Calculated properties

r2SCAN+rVV10 on rescaled r2SCAN geometries run on NiAl (Pm-3m), interstitial S, most stable site, S taken from S2 gas (remark: not checked against measurements) finished: solution energy (without zero-point energy) = 3.50 eV, solution energy (with zero-point energy from r2SCAN) = 3.55 eV
B2GP-PLYP-D3(BJ)//ωB97X-D3(BJ) run on the gas-phase dissociative ionization e⁻ + CH3CF3 → CF3⁺ + CH3 + 2 e⁻, parent molecule: 1,1,1-trifluoroethane (remark: this method's mean absolute error is over its lab check's limit) finished: thermochemical threshold energy at 0 K = 13.33 eV
transition-state theory on r2SCAN+rVV10 run on aminated monoclinic HfO2(001), with 3.8 bridging NH2 and 3.8 bridging OH per nm², reaction N-H* + MoO2Cl2 → N-MoO2Cl* + HCl (first ligand exchange), slab model with a 1.06 nm² lateral cell (remark: this method missed its lab check on barriers; a higher saddle may lie on the way; a lower path may exist; the products lie above the transition state) finished: log10 of the rate constant of crossing the barrier in s⁻¹ (from the adsorbed state, 100 °C) = -6.7, log10 of the rate constant of crossing the barrier in s⁻¹ (from the adsorbed state, 200 °C) = -2.4, log10 of the rate constant of crossing the barrier in s⁻¹ (from the adsorbed state, 300 °C) = 0.4, log10 of the rate constant of crossing the barrier in s⁻¹ (from the adsorbed state, 400 °C) = 2.4
r2SCAN with semicore states run on indium zinc oxide (amorphous, 2 In per 1 Zn), O atom (bonded to 3 In at 2.07 to 2.15 Å), defect-free, melt-quenched sample 1 (remark: such values missed their lab check; a learned potential made the glass) finished: quadrupole coupling C_Q of ¹⁷O = 2.72 MHz
DFT-r2SCAN run on polar orthorhombic (Pca21) Hf0.5Zr0.5O2 with Mg on 3.12% of the cation sites and compensating vacancies on 1.56% of the O sites, clamped to the polar phase's (111) plane at 0% biaxial strain, in its own lowest orientation, one quasi-random Zr16Hf15MgO63 cell (remark: not checked against measurements) finished: shortest edge of the pseudocubic cell = 5.057 Å, middle edge of the pseudocubic cell = 5.087 Å, longest edge of the pseudocubic cell = 5.259 Å
RPBE-D3//r2SCAN+rVV10 run on TiCl4 adsorbed on bare GaSb(110), coverage 0.63 per nm², intact (remark: the same calculation in r2SCAN+rVV10 missed its lab check) finished: adsorption energy (negative if bound) = -0.72 eV
PBEsol ΔSCF on r2SCAN+rVV10 geometries run on bare TiN(100), Si atom (in C3H7Cl2Si; bonded to C and 2 Cl, and to Ti of the surface) of reacted Si(nPr)Cl3 (split into C3H7Cl2Si (on Ti) and Cl (on Ti)), coverage 0.86 per nm² (remark: its lab check passed, but had no case like this; other products may be lower) finished: core-level Si 2p3/2 binding energy (from the Fermi level, calibrated to one measured line) = 101.09 eV
DFT-PBEsol run on Ga-doped monoclinic ZrO₂ (P21/c) with Ga on 12.5% of cation sites and charge-compensating vacancies on 3.12% of O sites, polar-phase (111) in-plane lattice, ε_∥ = +2%, this phase in its lowest-energy epitaxial orientation, single quasirandom Zr₂₈Ga₄O₆₂ supercell (remark: not checked against measurements) finished: mean static permittivity (at fixed strain) = 21.9, static permittivity normal to the film (at fixed strain, with its long axis at about 55° to the film's normal, its twofold axis at about 55° to the film's normal and the normal within its obtuse angle) = 22.8, mean optical permittivity = 5.32, lowest principal static permittivity (at fixed strain) = 19.2, middle principal static permittivity (at fixed strain) = 22.7, highest principal static permittivity (at fixed strain) = 23.7
DFT-PBEsol run on O at the Σ7 STGB (boundary plane (213̄0), tilt axis [0001]) in hcp Ru, GB solute coverage = 1.64 atoms nm⁻² (remark: the same calculation in r2SCAN missed its lab check) finished: segregation energy from its most stable site in bulk Ru (negative if bound) (most stable site) = -2.14 eV
PBE0-D3(BJ)//ωB97X-D3(BJ) run on gas-phase dissociative ionization e⁻ + Si(nPr)Cl3 → SiCl3⁺ + nPr + 2 e⁻ (remark: not checked against measurements) finished: thermochemical threshold energy at 0 K = 11.68 eV
harmonic transition-state theory on r2SCAN+rVV10//rev-vdW-DF2 run on AlClI₃* → AlI₃* + Cl* on Al/Ir-terminated IrAl(110) (remark: the same calculation in rev-vdW-DF2 missed its lab check on barriers; the path may rise further; the barrier may be far too high, as the path may not begin at the reactant's lowest pose; only an estimate, as no saddle converged) finished: log10 of the backward rate constant in s⁻¹ (300 °C, per site at unit coverages) = 1.5
HSE06 on r2SCAN+rVV10 geometries run on cerium-doped tetragonal-phase ZrO₂ (P42/nmc), doping level 6.25% of cation sites, polar-phase (111) in-plane lattice, ε_∥ = +1%, this phase in its lowest-energy epitaxial orientation, single quasirandom Zr₃₀Ce₂O₆₄ supercell (remark: not checked against measurements) finished: calculated band gap (counting any defect levels) = 4.2 eV
harmonic transition-state theory on rev-vdW-DF2 run on elementary step CH₂N(C)CHC* → CH₂NC* + CHC* on Ni-terminated δ-phase Ni₂Si(100) (b < a < c setting) (remark: this method missed its lab check on barriers) finished: log10 of the forward rate constant in s⁻¹ (200 °C) = 6.8, log10 of the forward rate constant in s⁻¹ (300 °C) = 7.9, log10 of the forward rate constant in s⁻¹ (400 °C) = 8.8, log10 of the backward rate constant in s⁻¹ (300 °C, per site at unit coverages) = 0.5
r2SCAN+rVV10 run on bare Cu(111), bis(cyclopentadienyl)ruthenium adsorbed on a full inhibitor layer of ethanol (bound by EtOH → C2H5O* + ½ H2; 4.7 per nm²), 1.48 nm² cell (remark: not checked against measurements; the inhibitors move aside, over an unknown barrier) finished: molecular adsorption energy (negative if bound) = -0.55 eV
ωB97M-V/SMD//B3LYP-D4 with no outer waters run on [Cu(C₄H₄O₆)(H₂O)₂]⁻(aq), roughly seesaw, singlet, ligand bound by 2 alcohol OH, protonated at coordinated alcohol O ×2; ligand, in any protonation state: L-tartrate finished: lowest Wiberg bond order from Cu to the ligand's alcohol OH = 0.04, highest Wiberg bond order from Cu to the ligand's alcohol OH = 0.05, Wiberg bond order from Cu to water = 0.19
HSE06 (partly with r2SCAN force constants) + T-matrix and Boltzmann transport run on Ge, P substitutional, charge state +1, free-carrier scattering neglected, defect concentration 1 × 10²⁰ cm⁻³ (remark: the same calculation in r2SCAN missed its lab check on dopants that give free carriers) finished: mean phonon-defect scattering rate from the mass change alone (0.5 THz) = 0.0034 ns⁻¹, mean phonon-defect scattering rate from the mass change alone (1 THz) = 0.057 ns⁻¹, mean phonon-defect scattering rate from the mass change alone (1.5 THz) = 0.34 ns⁻¹, mean phonon-defect scattering rate from the mass change alone (2 THz) = 2.1 ns⁻¹, mean phonon-defect scattering rate from the mass change alone (3 THz) = 14 ns⁻¹, mean phonon-defect scattering rate from the mass change alone (4 THz) = 18 ns⁻¹